ωB97M-V/SMD//B3LYP-D4 gives the fifth intermediate in the aqueous cleavage of the Si-N bond of Si(NHSiH3)(NH2)2-NHSiH3 (a cluster model of silicon nitride) by H2F3⁻ (3 further explicit waters, etchant at 1 mol/L, associative path; at this point: adduct) a bond order (Wiberg) of the Si–N linkage to the departing fragment of 0.42, an intrinsic atomic orbital partial charge on the central silicon atom of 1.78 e and an IAO partial charge of the leaving nitrogen atom of -0.94 e.
ωB97M-V/SMD//B3LYP-D4 gives the first transition state in the aqueous cleavage of the Si-N bond of Si(OPO(OH)2)(OH)2-NHSiH3 (a cluster model of nitride in phosphoric acid) by H2F3⁻ (3 further explicit waters, etchant at 1 mol/L, associative path; at this point: Si-F forms and H transfer) a bond order (Wiberg) of the Si–N linkage to the departing fragment of 0.52, an intrinsic atomic orbital partial charge on the central silicon atom of 1.89 e, an IAO partial charge of the leaving nitrogen atom of -0.96 e and a Wiberg bond order of the Si–F bond being formed of 0.17.
ωB97M-V/SMD//B3LYP-D4 gives the second intermediate formed during Si–N scission of the Si3N4 model cluster SiF3-N(SiH3)2 by HF2⁻ in water (no further explicit waters, etchant at 1 mol/L, associative path; at this point: adduct) a bond order (Wiberg) of the Si–N linkage to the departing fragment of 0.38, an intrinsic atomic orbital partial charge on the central silicon atom of 1.99 e and an IAO partial charge of the leaving nitrogen atom of -1.10 e.
ωB97M-V/SMD//B3LYP-D4 predicts that the second transition state in the aqueous cleavage of the Si-N bond of Si(NHSiH3)2(OH)-NHSiH3 (a cluster model of silicon nitride) by HF with HCl (3 further explicit waters, etchant at 1 mol/L, its parts already together, associative path; at this point: H transfer) has a bond order (Wiberg) of the Si–N linkage to the departing fragment of 0.43 and an IAO partial charge of the leaving nitrogen atom of -0.94 e.
ωB97M-V/SMD//B3LYP-D4 predicts that the first intermediate in the aqueous cleavage of the Si-N bond of Si(NH2)F2-NHSiH3 (a cluster model of silicon nitride) by H3PO4 with H3O⁺ (3 further explicit waters, etchant at 1 mol/L, its parts already together, associative path; at this point: adduct) has a bond order (Wiberg) of the Si–N linkage to the departing fragment of 0.82, an intrinsic atomic orbital partial charge on the central silicon atom of 1.92 e, an IAO partial charge of the leaving nitrogen atom of -1.19 e and a Wiberg bond order (WBO) of the new silicon–oxygen bond of 0.53.
ωB97M-V/SMD//B3LYP-D4 gives the second intermediate in the aqueous cleavage of the Si-N bond of Si(NHSiH3)(NH2)2-NH2 (a cluster model of silicon nitride) by HF with H3PO4 (3 further explicit waters, etchant at 1 mol/L, its parts already together, associative path; at this point: adduct) a bond order (Wiberg) of the Si–N linkage to the departing fragment of 0.45, an intrinsic atomic orbital partial charge on the central silicon atom of 1.74 e and an IAO partial charge of the leaving nitrogen atom of -0.75 e.
ωB97M-V/SMD//B3LYP-D4 predicts that TS3 for H3PO4-assisted Si–N hydrolysis of Si(OH)3-NHSi(NH2)3 (Si3N4 cluster model) in water (3 further explicit waters, etchant at 1 mol/L, associative path; at this point: H transfer) has a bond order (Wiberg) of the Si–N linkage to the departing fragment of 0.58, an intrinsic atomic orbital partial charge on the central silicon atom of 1.84 e and an IAO partial charge of the leaving nitrogen atom of -1.10 e.
ωB97M-V/SMD//B3LYP-D4 predicts that the third transition state in the aqueous cleavage of the Si-N bond of Si(CH2SiH3)(OH)2-NHSiH3 (a cluster model of SiCN) by OH⁻ with N(CH3)4⁺ (3 further explicit waters, etchant at 1 mol/L, its parts already together, associative path; at this point: Si-N breaks) has a bond order (Wiberg) of the Si–N linkage to the departing fragment of 0.19, an intrinsic atomic orbital partial charge on the central silicon atom of 1.79 e and an IAO partial charge of the leaving nitrogen atom of -0.97 e.